Simulation summary

Crystal, Symmetry, System, Method, Remark, Result
"one W atom on free-standing pristine monolayer h-BN, at 4% biaxial tension", -, -, rev-vdW-DF2 on r2SCAN+rVV10 geometries, the same calculation in r2SCAN+rVV10 missed its lab check, "adsorption energy at the most stable site, relative to the isolated atom (positive = bound) 0.44 eV; saddle-point energy for permeation relative to the free atom 2.18 eV"
one P atom on free-standing monolayer h-BN with a divacancy, -, -, RPBE-D3(0) on r2SCAN+rVV10 geometries, barely checked against measurements, "adsorption energy at the most favorable site (isolated-atom reference, positive if exothermic) 6.53 eV; energy relative to an adatom on the pristine sheet (at its deepest site) -6.39 eV"
copper, "Fm-3m, cubic", "F–F solute pair (both atoms on Cu lattice sites), 108-site supercell, 5.12 Å apart, on lattice sites 4.37 Å apart, sharing no host neighbours", r²SCAN, this method missed its lab check on indium's pairs in Cu and Ag, binding energy (positive for attraction) 0.026 eV
one Sb atom on free-standing monolayer h-BN with a divacancy, -, -, HSE06+rVV10 on r2SCAN+rVV10 geometries, the same calculation in r2SCAN+rVV10 missed its lab check, "adsorption energy at the most stable site, relative to the isolated atom (positive = bound) 6.07 eV; saddle-point energy for permeation relative to the free atom -4.70 eV; most favourable site energy, adatom on the perfect sheet taken as zero -5.89 eV; ΔETS for passing through the sheet (ref. adatom on pristine sheet) -4.52 eV"